Simulation summary

ordered K2Cd0.5Zn0.5S2 (I222), gap: HSE06
functional: the Bethe-Salpeter equation (on r2SCAN's bands)
binding energy of the lowest singlet exciton by the Bethe-Salpeter equation: 0.372 eV
height of the first bright exciton above the lowest singlet: 0.000 meV

KTl2CO3Cl (P63/mmc)
functional: r2SCAN+rVV10
density: 5.78 g/cm³
energy above competing phases: 7 meV/atom
cohesive energy: 4.40 eV/atom

LuAlB2O6 (R-3)
functional: GW (G0W0@r2SCAN)
calculated band gap: 9.1 eV

YScSi3 (Pmma)
functional: DFT (r2SCAN)
magnetic moment: 0.0 μB per atom

KLuHgF6 (Imm2)
functional: DFT (r2SCAN)
density: 6.71 g/cm³
energy above competing phases: 41 meV/atom
cohesive energy: 4.33 eV/atom

AuCsBr4 (C2/c)
functional: hybrid DFT (HSE06)
calculated least direct gap: 2.52 eV

Fe2Mn5S8 (P-42m)
functional: r2SCAN+rVV10
density: 3.39 g/cm³
cohesive energy: 4.33 eV/atom

LiBaN (P42/mmc)
functional: DFT (r2SCAN)
volume: 21 Å³ per atom

Mn3YLa2P3O3 (Cmme)
functional: DFT (r2SCAN)
formation energy: -2.2 eV per atom

NiTlCl3 (P63/mmc)
functional: r2SCAN+rVV10
density: 5.34 g/cm³
energy above competing phases: -15 meV/atom
cohesive energy: 3.42 eV/atom

ordered AuIn0.5Al0.5Se2 (I222)
functional: r2SCAN+rVV10
density: 7.01 g/cm³
energy above competing phases: 18 meV/atom
cohesive energy: 3.64 eV/atom

Bi2Li7S2Br9 (I4/mmm)
functional: r2SCAN+D4
formation energy: -1.4 eV per atom